First-principles data

[r²SCAN] a-InGaZnO (In:Ga:Zn = 1:3:2), In atom (neighbours O at 2.12, 2.19, 2.26 and 2.39 Å; H at 2.16 Å; nearest metal Ga at 2.95 Å; 2.16 Å from the defect) with the most spin in its sphere at an O vacancy holding one H (charge 0; as H on metal; the missing O was bonded to 1 In, 1 Ga and 1 Zn; nearest metals Zn at 1.9 Å, In at 2.2 Å, Ga at 2.9 Å, Zn at 3.3 Å and Zn at 3.7 Å) (remark: not checked against measurements; a learned potential made the glass; this method's Ga and In couplings were 30 to 70% too small in two measured radicals; the isotropic part lacks core polarization; this form is never the stable one in HSE06): ¹¹⁵In isotropic hyperfine coupling constant = 2694 MHz, A_min(¹¹⁵In) (hyperfine principal value of smallest magnitude) = 2619 MHz, principal value of A(¹¹⁵In) with the second-largest magnitude = 2619 MHz, ¹¹⁵In HFCC (largest-magnitude principal component) = 2844 MHz
[HSE06-D3(BJ) on r2SCAN+rVV10 geometries] bilayer of α-In2Se3-type Ga2S3 (fourfold side down) in AbBcA AbBcA stacking, sites labeled bottom to top, uppercase for anions and lowercase for cations (remark: not checked against measurements; sensitive to the layer spacing, which this method didn't relax): energy relative to AbBcA BcCaB stacking = 100.26 meV per unit cell
[rev-vdW-DF2//r2SCAN+rVV10] initially bare a-InGaZnO4 after replacement of 6.0 O/nm² with Cl (2 Cl per O replaced), simulation cell with a 1.16 nm² cross-section parallel to the surface (remark: a rebuilt layer, which a real surface needn't reach; one patch of a glass that a learned potential made): change in vacuum level on surface modification, aligned to the potential in the slab interior = 0.89 eV
[rev-vdW-DF2] CN* on Si-terminated IrSi(011) (setting with b < a < c) (remark: this method missed its lab check): formation energy relative to CH4(g), NH3(g) and H2(g) = 2.37 eV
[PBEsol on r2SCAN geometries] tungsten mononitride (space group Pm-3m), cobalt atom occupying a nitrogen lattice site, chemical-potential range limited by precipitation of the pure elements or by vacancies forming spontaneously, without other compounds as competing phases (remark: not checked against measurements): dissolution energy of Co from bulk Co (W-rich) = 1.88 eV, dissolution energy of Co from bulk Co (N-rich) = 2.98 eV
[r²SCAN] titanium mononitride (space group Fm-3m), Si substituting for Ti at the unstable stacking fault for 1/2[1-10] slip on (110): Bader charge on Si at the site closest to the fault plane = 3.08 e, distance between silicon and its closest atom, for Si on the site nearest the fault plane = 1.78 Å, silicon Bader net charge away from the fault (bulk-like site) = 3.06 e, distance between Si and its closest neighboring atom, far from the fault = 1.945 Å, defect relaxation volume away from the fault, in the bulk-like region = -2.9 Å³
[PBEsol on r2SCAN geometries] TaSi2 (space group P6222), Ti migration by the vacancy mechanism, on Ta's site, paired with a vacancy of Ta, rich limits set by the pure elements or spontaneous vacancies, ignoring other compounds (remark: the same calculation in r2SCAN missed its lab check; an upper bound; diffusion in real samples may be far faster): Q with thermal equilibrium vacancies (Ta-rich limit) = 8.84 eV, Q with thermal equilibrium vacancies (Si-rich limit) = 7.10 eV
[HSE] alpha-quartz silicon dioxide (space group P3_221), complex formed by a missing oxygen atom and an aluminum atom occupying a silicon lattice site, charge 0, spin 1/2, about C1 symmetry, nucleus: O with 2 Si at 1.60 to 1.62 Å, 1.6 Å from the atom with the most spin, the higher in isotropic coupling's size of 2 such (remark: this charge is never the stable one): ¹⁷O Fermi contact term = -74.0 MHz, uniaxial hyperfine constant b of the oxygen-17 nucleus (A∥ = a + 2b) = -8.49 MHz, nuclear quadrupole coupling constant of ¹⁷O = -5.53 MHz, electric field gradient asymmetry parameter = 0.10, atomic spin population (Voronoi partitioning) = 0.057 electrons, l = 0 projected spin population in the atom's PAW sphere = 0.008 electrons